Computed values

According to HSE06 hybrid DFT, the (11-20) surface of Ca4PdAu2Ag [R-3m] (10.1 Å film) has a workfunction of 2.77 eV.

According to GGA-PBEsol, the (10-10) surface of Li4SrBi2 [R-3m] (6.9 Å film) (remark: doubtful: the gap is so narrow that the bands may be crossed or inverted) has a calculated band-gap energy of 0.03 eV.